Simulation summary

Compound  Case  Theory  Remark  Average bond length for the stretching mode [Å]
amorphous SiO2 with 4.1 OH per nm²  band of the O-H stretch of OH bonded to Si (2 modes per cell) at the reacting site before the step O-H* + SiMe3(NEt2) → O-SiMe2(NEt2)* + CH4, 1.5 nm² cell  rev-vdW-DF2  one small patch, and a learned potential made the glass  0.970